* cubic perovskite CsSnI<sub>3</sub>: DFT-PBE computed band gap 0.5 eV
* trigonal Ti<sub>2</sub>MoN<sub>3</sub> in No. 164, at p = 4.5 GPa: WC density of states within about 0.2 eV of the Fermi level 0.502 states/eV per atom
* tetragonal AlBN<sub>2</sub> in No. 115, +1% equibiaxial strain in (110): r2SCAN+D3(BJ) hole mass (harmonic mean over directions) 0.702 m_e, energy relative to the unstrained cell 2.038 meV/atom, mean in-plane stress, positive in tension 4.612 GPa
* hexagonal KSr<sub>2</sub>AsI<sub>2</sub> in No. 187: rSCAN energy of formation -1.6 eV/atom
* hexagonal ScAuGe in No. 186: TPSS (remark: doubtful) density of states within about 0.2 eV of the Fermi level 0.201 states/eV per atom
* monoclinic Hf<sub>2</sub>Ti<sub>3</sub>B<sub>2</sub>C<sub>3</sub> in No. 8: DFT-PBE shortest distance from C to its first shell of neighbours 2.134 Å, longest distance from C to its first shell of neighbours 2.337 Å
* monoclinic VTi<sub>2</sub>ZrN<sub>4</sub> in No. 10, +2% equibiaxial strain in (010): PET-OMat-S (machine-learned potential) energy relative to the unstrained cell 11.25 meV/atom, mean in-plane stress, positive in tension 8.756 GPa
* orthorhombic HfZr<sub>2</sub>TiO<sub>8</sub> in No. 21, -2% equibiaxial strain in (001): DFT-PBEsol (remark: doubtful) hole mass (harmonic mean over directions) 2.519 m_e